In3Se2 (C2/m, monoclinic) by HSE -> density of states within about 0.4 eV of the Fermi energy 0.194 states/eV per atom
Ga3AlMg2O8 (R-3m, rhombohedral) by HSE -> calculated minimum vertical band gap 5.377 eV
Zn5MgS4Se2 (P3m1, trigonal) by HSE -> calculated band gap 2.78 eV
ordered MgS0.2Se0.8 (Immm, orthorhombic), at p = 4 GPa by GGA-PBEsol (remark: without LO-TO splitting) -> ω_max(Γ) 330 cm^-1